We ran HSE06, as a correction to r2SCAN+rVV10 on the (110) surface of Sr2CaTi3O9 in P4/mmm (atoms: as cut, against: GaAs) and found that its ionisation energy by HSE06 is 8.92 eV and its electron affinity by HSE06 is 5.55 eV.